Formula	Case	Method	Distance between bonded silicon and chlorine atoms [Å]	Distance between bonded silicon and hydrogen atoms [Å]	Distance between the Si atoms [Å]
gaseous Si2HCl5⁺	doublet, cation of: pentachlorodisilane	ωB97X-D3(BJ)	1.983	1.470	2.617